Calculated properties

ScZr$_{2}$N$_{3}$ (scandium zirconium nitride), (10$\bar{1}$0)-oriented film, about 11 Å thick ({211} on the underlying cubic axes), with P for the outermost N by DFT-PBEsol => mean nearest-neighbour distance 2.232 Å, vertical height h between the lowest and highest atoms 11.29 Å, distance from a substituent to the closest unsubstituted atom of the slab 2.581 Å